{"compound": "hexagonal InVP2Br2", "space_group": "P-6m2", "system": "uniaxially strained by -2% along [1-100]", "method": "PBE+D3(BJ)", "mean density of states in a window of roughly ±0.2 eV centred on EF [states/eV per atom]": 0.575, "strain energy per atom [meV atom⁻¹]": 1.558, "longitudinal stress in uniaxial tension (+) or compression (−) [GPa]": -1.060}
{"compound": "monoclinic Pb2Ge2S3Se3", "space_group": "C2/m", "method": "rev-vdW-DF2", "mean density of states in a window of roughly ±0.2 eV centred on EF [states/eV per atom]": 0.419}
{"compound": "CrAsSe4", "system": "sheet, -1.5% biaxial strain in its plane", "method": "GGA-PBEsol", "mean density of states in a window of roughly ±0.2 eV centred on EF [states/eV per atom]": 0.464, "spin polarisation in the vicinity of the Fermi level [%]": 32.74, "largest atomic spin magnetic moment [Bohr magnetons]": 2.340, "strain energy per atom [meV atom⁻¹]": 5.051, "avg. in-plane σ2D (tension > 0) [N/m]": -1.504}
{"compound": "tetragonal VWO5", "space_group": "I4mm", "method": "GGA-PBEsol", "mean density of states in a window of roughly ±0.2 eV centred on EF [states/eV per atom]": 0.313}
{"compound": "ErGa3", "space_group": "Pm-3m", "system": "at 15 GPa", "method": "GGA-PBE", "remark": "doubtful: the run may have ended in a false, metastable or unconverged electronic or spin state", "mean density of states in a window of roughly ±0.2 eV centred on EF [states/eV per atom]": 3.060, "average electron speed at the Fermi level [10⁵ m/s]": 0.903, "spin polarisation in the vicinity of the Fermi level [%]": -91.97, "largest atomic spin magnetic moment [Bohr magnetons]": 2.604}
{"compound": "MgZn3Sb2S", "space_group": "P4/mmm", "method": "GGA-PBE", "mean density of states in a window of roughly ±0.2 eV centred on EF [states/eV per atom]": 0.371}
{"compound": "La2Au2GeIn", "space_group": "P3m1", "system": "+2% uniaxial strain along [1-100]", "method": "GGA-PBEsol", "mean density of states in a window of roughly ±0.2 eV centred on EF [states/eV per atom]": 0.711, "strain energy per atom [meV atom⁻¹]": 1.615, "longitudinal stress in uniaxial tension (+) or compression (−) [GPa]": 1.054}
{"compound": "Nb2CSi", "space_group": "Pmmn", "method": "MS2", "mean density of states in a window of roughly ±0.2 eV centred on EF [states/eV per atom]": 0.519}
{"compound": "Au2Ge", "space_group": "P63/mmc", "system": "on the lattice of Au2In", "method": "GGA-PBE", "mean density of states in a window of roughly ±0.2 eV centred on EF [states/eV per atom]": 0.306}
{"compound": "trigonal NaAu2Cu2P4", "space_group": "P-3m1", "method": "RPBE", "remark": "doubtful", "mean density of states in a window of roughly ±0.2 eV centred on EF [states/eV per atom]": 0.427}
{"compound": "tetragonal Co2NiSi6", "space_group": "I4/mmm", "system": "uniaxially strained by -1% along [100]", "method": "GGA-PBE", "mean density of states in a window of roughly ±0.2 eV centred on EF [states/eV per atom]": 0.255, "strain energy per atom [meV atom⁻¹]": 0.866, "longitudinal stress in uniaxial tension (+) or compression (−) [GPa]": -2.039}
{"compound": "orthorhombic PdNiSi2", "space_group": "Pmn21", "system": "ε_biax = +0.5% in the (100) plane", "method": "GGA-PBE", "mean density of states in a window of roughly ±0.2 eV centred on EF [states/eV per atom]": 0.275, "strain energy per atom [meV atom⁻¹]": 0.342, "⟨σ∥⟩ (tension positive) [GPa]": 0.743}
{"compound": "orthorhombic TiTaGe2Si2", "space_group": "F222", "method": "GGA-PBE", "mean density of states in a window of roughly ±0.2 eV centred on EF [states/eV per atom]": 0.289}
{"compound": "trigonal GaAlBi2", "space_group": "P3m1", "method": "GGA-PBE", "mean density of states in a window of roughly ±0.2 eV centred on EF [states/eV per atom]": 0.038}
{"compound": "rhombohedral Sn2C3", "space_group": "R3m", "method": "SCAN", "mean density of states in a window of roughly ±0.2 eV centred on EF [states/eV per atom]": 0.152}
{"compound": "orthorhombic Cu3Ag3Sn2", "space_group": "Pmm2", "system": "ε_biax = +2% in the (001) plane", "method": "LDA", "mean density of states in a window of roughly ±0.2 eV centred on EF [states/eV per atom]": 0.258}
{"compound": "trigonal Ti3Se4Te2", "space_group": "P-3m1", "method": "GGA-PBEsol", "mean density of states in a window of roughly ±0.2 eV centred on EF [states/eV per atom]": 0.410}
{"compound": "Hf2PbC MAX phase", "system": "lattice fixed to that of Hf2InC", "method": "optB88-vdW", "mean density of states in a window of roughly ±0.2 eV centred on EF [states/eV per atom]": 0.403}
{"compound": "hexagonal Ni2Ga", "space_group": "P63/mmc", "method": "SCAN", "remark": "doubtful", "mean density of states in a window of roughly ±0.2 eV centred on EF [states/eV per atom]": 0.466}
{"compound": "rhombohedral Ag3Au3GaSb", "space_group": "R3m", "system": "lattice fixed to that of Ag3Cu3GaSb", "method": "GGA-PBEsol", "mean density of states in a window of roughly ±0.2 eV centred on EF [states/eV per atom]": 0.223}
{"compound": "orthorhombic PbSn", "space_group": "F222", "system": "ε_biax = +1% in the (100) plane", "method": "GGA-PBEsol", "mean density of states in a window of roughly ±0.2 eV centred on EF [states/eV per atom]": 0.547, "strain energy per atom [meV atom⁻¹]": 1.814, "⟨σ∥⟩ (tension positive) [GPa]": 1.036}
{"compound": "NaPb", "space_group": "P4/mmm", "method": "rSCAN", "mean density of states in a window of roughly ±0.2 eV centred on EF [states/eV per atom]": 0.426}
{"compound": "monoclinic HfTaSe4", "space_group": "P2/m", "method": "r²SCAN", "mean density of states in a window of roughly ±0.2 eV centred on EF [states/eV per atom]": 0.331}
{"compound": "PtIr3GeSi3", "space_group": "Pm", "system": "+0.8% uniaxial strain along [010]", "method": "WC", "mean density of states in a window of roughly ±0.2 eV centred on EF [states/eV per atom]": 0.271}